Computed values

[DD-PBE0 on HSE06 geometries] zinc blende GeSi, complex formed by B on the Ge site and the H interstitial, an ordered alloy, charge -1, spin 1/2, about C3v symmetry, nucleus: Ge with 4 Si at 2.40 to 2.41 Å, 5.87 Å from the atom with the most spin, mean of 3 alike (remark: this charge is never the stable one; probably depends on the cell's size; the isotropic part lacks core polarization): isotropic ⁷³Ge hyperfine constant = -21.9 MHz, anisotropic ⁷³Ge hyperfine coupling constant b (A∥ = a + 2b) = -0.45 MHz
[PBEsol on HSE06 geometries] diamond-cubic Ge [Fd-3m], vacancy of Ge next to a vacancy of Ge, at the measured lattice, charge -1, spin 1/2, about Cs symmetry, nucleus: Ge with 3 Ge at 2.47 to 2.49 Å, 4.39 Å from the atom with the most spin (remark: this charge is never the stable one; another electronic state than HSE06's; may be spin-contaminated; the isotropic part lacks core polarization): isotropic ⁷³Ge hyperfine constant = 2.94 MHz, anisotropic ⁷³Ge hyperfine coupling constant b (A∥ = a + 2b) = 0.16 MHz
[DD-PBE0 on HSE06 geometries] rutile GeO₂, Ge vacancy, charge 0, spin 1, about Cs symmetry, nucleus: Ge with 6 O at 1.73 to 2.17 Å, 2.96 Å from the atom with the most spin (remark: a lower, rearranged state exists; the state is in doubt; the ground state is unsure; the isotropic part lacks core polarization): isotropic ⁷³Ge hyperfine constant = 5.99 MHz, anisotropic ⁷³Ge hyperfine coupling constant b (A∥ = a + 2b) = -0.40 MHz